Simulation summary

Compound; Symmetry; Theory; Remark; Energy of mixing from Ba2ScNbO6 and Sr2ScNbO6 in the P4/mmm structure [meV/atom]
BaSrScNbO6; P4/nmm; DFT (LDA); doubtful: it includes the strain energy of another functional's geometry; 3.073
BaSr3Sc2Nb2O12; No. 99; revPBE; doubtful: it includes the strain energy of another functional's geometry; 1.156
Ba3SrSc2Nb2O12; No. 99; PBEsol0; doubtful: it includes the strain energy of another functional's geometry; 0.811